{"formula": "La2Ce4CoSn2", "sg": "Amm2", "xc": "DFT-PBEsol", "average distance from Ce to its 2 nearest neighbors [angstrom]": 3.033}